Calculated properties

r2SCAN+rVV10 run on hexagonal K2ThCl6 [P-62m], anion: Cl finished: hydrolysis reaction energy ΔE for HCl generation = 0.30 eV per H₂O